Simulation summary

compound, space group, case, functional, remark, highest Γ-point phonon frequency [1/cm]
intermetallic CaCdAgIn, "F-43m, #216", -, PET-OMAD-S (machine-learned potential), without LO-TO splitting, 197
MgGeSe2, P63mc, on the lattice of MgGeS2, r2SCAN+rVV10, without LO-TO splitting, 391
AgCuF6, R-3, -, DFT-HSE06, without LO-TO splitting, 553
CdVO3, Cmcm, -, PET-OMat-S (machine-learned potential), without LO-TO splitting, 920
TiAgZnAl, Pmmm, -, DFT-HSE06, doubtful: it relaxed to a cell whose proportions differ from the given one's by over 8%; without LO-TO splitting, 345
WMo3S8 (tungsten molybdenum sulfide), "P-6m2, #187", shear strain of +1.12% between the [1-100] and [0001] directions, HSE06+D3(BJ), without LO-TO splitting, 506
Be2Zn3CdSe2Te4, "C2, #5", [100] axis strained uniaxially by -2%, DFT-HSE06, without LO-TO splitting, 471
MgHgS2 (magnesium mercury sulfide), "P-4m2, #115", "[100] axis strained by -3%, remaining dimensions unchanged", DFT-r2SCAN, without LO-TO splitting, 369